Task: estimate the DFT (r2SCAN) result for the orthorhombic SrLaGa<sub>3</sub>(110) surface (Cmcm) (outermost layer La, subsurface Sr).
Answer: work function φ 2.9 eV